Simulation summary

| Compound | Space group | Functional | Result |
|---|---|---|---|
| Cu2ZnO4 | R3m | r2SCAN | mean Bader basin volume V_Bader of Cu 8.3 Å³; mean Bader basin volume V_Bader of Zn 9.2 Å³; mean Bader basin volume V_Bader of O 11.3 Å³ |
| K₂Cs₂B₁₀O₁₇ | C2/c, no. 15 | HSE06 | calculated electronic band gap 6.35 eV |
| Cd2TeSe | I-42d | HSE06 | calculated electronic band gap 1.47 eV |
| ordered Cs₀.₅Na₀.₅N₂ | I4₁/amd, no. 141 | r2SCAN | N magnetic moment 0.12 μB |
| Ir₂VTa₅ | P4̄m2, no. 115 | r2SCAN | interband ε2 at 0.5 eV 95; interband ε2 at 0.75 eV 64; interband ε2 at 1 eV 58; interband ε2 at 1.25 eV 37; interband ε2 at 1.5 eV 40; interband ε2 at 2 eV 39 |
| KSeO₃F | P3̄m1, no. 164 | r²SCAN with spin–orbit coupling | r2SCAN gap with SOC 4.38 eV |
| Lu₂CBr₂ | R3̄m, no. 166 | r²SCAN+rVV10 | electron band mass 0.50 m0 |
| PbFr₂O₃ | Cmcm, no. 63 | r2SCAN | c-axis hole effective mass 4.5 m0; hole effective mass along [100] 16 m0; hole mass along the b-axis 21 m0 |
| Au6Sn12Ge | R-3 | r2SCAN | mean Bader charge on gold atoms -0.99 e; mean Bader charge on tin atoms 0.52 e; mean Bader charge on germanium atoms -0.34 e |
| CoCa₂H₅ | I4mm, no. 107 | r2SCAN | ab-plane effective electron mass 1.2 m0; me* along c 0.66 m0 |
| Ni₅B₂ | C2/c, no. 15 | r2SCAN | shear modulus G 86.1 GPa; Young's modulus of elasticity 232 GPa; negative ratio of transverse to axial strain 0.35; mass density 8.26 g cm⁻³; bulk modulus (K) 249 GPa; universal anisotropic index 0.86 |
| Cu₃CaBa₂O₆ | P4/mmm, no. 123 | r²SCAN+U | net spin moment 0.00 μ_B/atom |
| CuYCsBr₆ | P1, no. 1 | HSE06 | calculated smallest direct band-gap energy Eg,dir 2.08 eV |
| clinopyroxene CaZnGe2O6 | C2/c | r²SCAN shifted to the HSE06 gap | optical absorption edge at 1 μm⁻¹ (direct transitions only) 5.02 eV; calculated optical absorption onset relative to Eg 0.51 eV; optical absorption edge at 10 μm⁻¹ (direct transitions only) 5.86 eV; coefficient of direct absorption for 589 nm light 0.00 per μm; ideal solar cell efficiency η (thickness L = 0.5 μm, direct absorption) 0.0 % |
| Tl3PrNd2Se6 | C2/m | r²SCAN+rVV10 | ΔEf -1.58 eV per atom |
| C₄H₉Cl₂N₃Pt | C2/c, no. 15 | r²SCAN+rVV10 | mean Bader basin volume V_Bader of Pt 22.4 Å³; mean Bader basin volume V_Bader of C 8.0 Å³; mean Bader basin volume V_Bader of N 13.6 Å³; mean Bader basin volume V_Bader of H 5.2 Å³; mean Bader basin volume V_Bader of Cl 30.0 Å³ |
| Pt₃Pd₃B₂ | Cmcm, no. 63 | r2SCAN | mean Bader charge on palladium atoms 0.01 e; mean Bader charge on platinum atoms -0.32 e; mean Bader charge on boron atoms 0.47 e |
| Ti3SiO | Cmcm | r2SCAN | ΔEf -1.60 eV per atom |
| Mn5SnO12 | C2/m | r²SCAN+U+rVV10 | linear pressure coefficient of Eg -30.1 meV/GPa; calculated volume deformation potential of the band gap aV 1.34 eV; d ln M/d ln V 0.11; bulk modulus (K) 44.5 GPa |
| IrSbSe4 | C2/m | r²SCAN+rVV10 | shear modulus G 26.5 GPa; Young's modulus of elasticity 64.9 GPa; negative ratio of transverse to axial strain 0.23; mass density 7.30 g cm⁻³; bulk modulus (K) 25.7 GPa; universal anisotropic index 5.3 |
| double perovskite IrGdSr₂O₆ | - | r2SCAN | D(EF) 0.31 per eV per atom |
| AlRh₂Sr₂ | Immm, no. 71 | r2SCAN | Drude plasma energy ħΩ_p 4.45 eV; square root of the mean-square Fermi velocity 6.03 ×10⁵ m/s; λ × ρ0 16.0 ×10⁻¹⁶ Ω m²; smallest principal plasma frequency 3.26 eV; largest principal plasma frequency 5.62 eV; product of resistivity and electron mean free path along the most favourable axis 11.0 ×10⁻¹⁶ Ω m² |
| Rb2HgSnBr6 | R-3 | r²SCAN+rVV10 | mean Bader basin volume V_Bader of Rb 31.4 Å³; mean Bader basin volume V_Bader of Hg 21.1 Å³; mean Bader basin volume V_Bader of Sn 21.8 Å³; mean Bader basin volume V_Bader of Br 40.3 Å³ |
| ordered Cs₀.₅Rb₀.₅CaSb | P4mm, no. 99 | r²SCAN+rVV10 shifted to the HSE06 gap | long-wavelength refractive index 2.43; ε∞ 5.89; n(589 nm) 2.82; birefringence in the long-wavelength limit 0.002; Δn(589 nm) 0.028; optical absorption edge at 1 μm⁻¹ (direct transitions only) 2.51 eV |